Formula & Symmetry & Method & Result & measured \\
\hline
InLiS$_{4}$Si & Imma, No. 74 & r²SCAN+rVV10 & ρ 3.48 g/cm^3; E$_{hull}$ (compound itself excluded from the hull) 120 meV/atom; atomization energy per atom 3.91 eV per atom & - \\
GeMnO$_{4}$ & P2/c, No. 13 & r2SCAN & ρ 5.79 g/cm^3; E$_{hull}$ (compound itself excluded from the hull) 34 meV/atom; atomization energy per atom 4.93 eV per atom & - \\
DyInPt & P-62m, No. 189 & r2SCAN & ρ 12.17 g/cm^3; E$_{hull}$ (compound itself excluded from the hull) -69 meV/atom; electronic density of states at the Fermi level N(E$_{F}$) 0.80 per eV per atom & - \\
N$_{2}$NbZr & I4$_{1}$/amd, No. 141 & r2SCAN & ρ 7.74 g/cm^3; atomization energy per atom 6.93 eV per atom; electronic density of states at the Fermi level N(E$_{F}$) 0.434 per eV per atom & - \\
Ba$_{3}$F$_{12}$Sc$_{2}$ & P4/mbm, No. 127 & r2SCAN & ρ 4.83 g/cm^3; E$_{hull}$ (compound itself excluded from the hull) -47 meV/atom; atomization energy per atom 5.73 eV per atom & - \\
holmium dodecaboride (HoB$_{12}$) & Fm-3m, No. 225 & r2SCAN & ρ 4.69 g/cm^3; E$_{hull}$ (compound itself excluded from the hull) -18 meV/atom; electronic density of states at the Fermi level N(E$_{F}$) 0.07 per eV per atom & density = 4.655 g/cm³ (UB12 type) \\
B$_{2}$HfO$_{5}$ & P4/nbm, No. 125 & r2SCAN & ρ 5.83 g/cm^3; E$_{hull}$ (compound itself excluded from the hull) 13 meV/atom; atomization energy per atom 7.13 eV per atom & - \\
Al$_{2}$MgSc & P4$_{2}$/mmc, No. 131 & r²SCAN+rVV10 & ρ 2.76 g/cm^3; E$_{hull}$ (compound itself excluded from the hull) 50 meV/atom; atomization energy per atom 3.73 eV per atom; electronic density of states at the Fermi level N(E$_{F}$) 0.32 per eV per atom & - \\
Cs$_{4}$FeO$_{6}$Pb & Amm2, No. 38 & r²SCAN+U & ρ 5.88 g/cm^3; E$_{hull}$ (compound itself excluded from the hull) 60 meV/atom & - \\
Cs$_{2}$CuTe$_{4}$TlV & P2$_{1}$2$_{1}$2$_{1}$, No. 19 & r2SCAN & ρ 5.31 g/cm^3; E$_{hull}$ (compound itself excluded from the hull) 9 meV/atom; atomization energy per atom 3.07 eV per atom & - \\
AsBePSe$_{2}$SiZn$_{2}$ & Pmm2, No. 25 & r2SCAN & ρ 4.48 g/cm^3; E$_{hull}$ (compound itself excluded from the hull) 46 meV/atom; atomization energy per atom 3.41 eV per atom & - \\
CuRhSi & Pnma, No. 62 & PBEsol & ρ 8.23 g/cm^3; E$_{hull}$ (compound itself excluded from the hull) 110 meV/atom; electronic density of states at the Fermi level N(E$_{F}$) 0.21 per eV per atom & - \\
HfN$_{3}$Tm$_{2}$ & Immm, No. 71 & r2SCAN & ρ 12.06 g/cm^3; E$_{hull}$ (compound itself excluded from the hull) 10 meV/atom; electronic density of states at the Fermi level N(E$_{F}$) 0.17 per eV per atom & - \\
Ga$_{12}$K$_{4}$P$_{6}$Sb$_{4}$Zn & I-43m, No. 217 & r2SCAN & ρ 4.54 g/cm^3; E$_{hull}$ (compound itself excluded from the hull) 46 meV/atom; atomization energy per atom 2.98 eV per atom & - \\
perovskite CaMoO$_{3}$ & - & r²SCAN+U & ρ 5.10 g/cm^3; E$_{hull}$ (compound itself excluded from the hull) 6 meV/atom & density = 5.171 g/cm³ (perovskite type, X-ray cell volume) \\
(CF4)(NOF3) & R3m & r²SCAN+rVV10 & ρ 2.15 g/cm^3; E$_{hull}$ (compound itself excluded from the hull) 12 meV/atom; atomization energy per atom 3.43 eV per atom & - \\